1. ZnO, missing zinc atom, charge -1, spin 1/2, about Cs symmetry, nucleus: Zn with 4 O at 1.89 to 2.02 Å, 5.18 Å from the atom with the most spin, mean of 2 alike: DD-PBE0 on HSE06 geometries (remark: the isotropic part lacks core polarization) isotropic ⁶⁷Zn hyperfine coupling a -1.03 MHz, axial ⁶⁷Zn hyperfine coupling b (A∥ = a + 2b) 0.16 MHz